Computed values

According to PET-OMat-S (machine-learned potential), CaIrP (P$\bar{6}$m2) (remark: without LO-TO splitting) has a top optical phonon of 382 cm-1.